Calculated properties

MACE-MPA-0 (machine-learned potential) predicts that MgCdO2 (space group R3m) (remark: without LO-TO splitting) has a highest-frequency Γ mode without LO–TO splitting of 532 1/cm. GGA-PBEsol predicts that Li4CuNBrCl (space group Imm2) (+1% biaxial strain in the (010) plane, other dimensions held) (remark: doubtful) has an ε_s of 9.6. GGA-PBEsol gives Cs4Sn3PbSb4 (space group P3m1) a formation energy per atom of -0.34 eV/atom. GGA-PBEsol predicts that Sc2ZnGeN4 (space group I-4) (+2.4% biaxial strain in the (110) plane, other dimensions held) has an ε_s of 13.1. HISS gives SnGeO4 (space group P21/c) a calculated band gap E_g of 4.31 eV. GGA-PBEsol predicts that MgHg2Zn2Te5 (space group I-4m2) (remark: without LO-TO splitting) has a highest-frequency Γ mode without LO–TO splitting of 278 1/cm. GGA-PBEsol gives La3Te2S (space group P-3m1) (at 6 GPa) a calculated band gap E_g of 0.00 eV. PET-OMAD-S (machine-learned potential) predicts that MgCd3 (space group Pm-3m) has a polycrystalline P-wave velocity of 3.026 km/s, a v_t (polycrystal) of 1.190 km/s and a Debye temperature Θ_D from the average sound velocity of 146.4 K. r2SCAN+SOC gives Sc3GaAl2N6 (space group P3m1) (remark: doubtful) a hole effective mass m_h* harmonically averaged over directions of 0.868 m0. HSE predicts that Pd3In (space group Pm-3m) (-1.6% uniaxial strain along [110]) has an atomic volume of 16.0 Å³/atom. r²SCAN predicts that Hf2AgIn (space group P4/mmm) has a phonon-induced electrical resistivity parallel to the basal plane at room temperature of 23.01 uOhm cm, a c-axis ρ_e-ph at room temperature of 35.04 uOhm cm, an e-ph coupling constant of 0.460 and an electron MFP at room temperature of 5.776 nm. LAK predicts that LiCaCoH6 (space group F-43m) has an atomic volume of 8.8 Å³/atom.